Task: estimate the r²SCAN result for the (110) surface plane of La9Ru4In5 [I4/mmm] (In-terminated, with 2 Ru beneath).
Answer: surface relaxation Δz of the outer In atoms (relative to the slab center, outward positive) 0.19 angstrom

Task: estimate the r²SCAN result for the (001) surface plane of LaTiAsO2 [Cmcm] (terminated by a half layer of LaAs, with O beneath).
Answer: surface relaxation Δz of the outer La atoms (relative to the slab center, outward positive) -0.25 angstrom and surface relaxation Δz of the outer As atoms (relative to the slab center, outward positive) 0.08 angstrom

Task: estimate the r²SCAN+U result for the (01-1) surface plane of pyroxmangite (manganese(II) metasilicate) (terminated by O (out of MnSiO4), with Mn, O, MnSiO3 (out of MnSiO4), O, MnSi, MnO2, 2 O, MnSi2O2, O, MnO3 and MnSi2 beneath).
Answer: surface relaxation Δz of the outer O atoms (relative to the slab center, outward positive) 0.08 angstrom

Task: estimate the r²SCAN result for the (10-11) surface plane of Zr2RuAl3 [P63/mmc] (terminated by a half layer of Ru, with 2 Al beneath).
Answer: surface relaxation Δz of the outer Ru atoms (relative to the slab center, outward positive) -0.51 angstrom